Computed values

Formula & Space group & System & Theory & ε$_{⊥}$ (normal to the (0001) plane) [%] \\
\hline
MgGeN2 & R3m & -1.2% biaxial strain in the (0001) plane & PBEsol & 0.474 \\
NiAs-type PdTe & - & +0.75% equibiaxial strain in (0001) & PBEsol & -0.707 \\
InAlO3 & R3m & -0.5% biaxial strain in the (0001) plane & PBEsol & 0.407 \\
ScAlN$_{2}$ (scandium aluminum nitride) & R$\bar{3}$m, no. 166 & -0.8% equibiaxial strain in (0001) & PBEsol & 0.299 \\
wurtzite GeC & P6$_{3}$mc, no. 186 & +2% equibiaxial strain in (0001) & PBEsol & -0.444 \\
BaAlGeH & P3m1 & -2% biaxial strain in the (0001) plane & PBEsol & 1.684 \\
C & R$\bar{3}$m, no. 166 & -1.2% equibiaxial strain in (0001) & rev-vdW-DF2 & -0.312 \\
2H-AlN & - & -1% equibiaxial strain in (0001) & PBEsol & 0.587 \\
KYS$_{2}$ (potassium yttrium sulfide) & R$\bar{3}$m, no. 166 & +1.5% equibiaxial strain in (0001) & PBEsol & -1.008 \\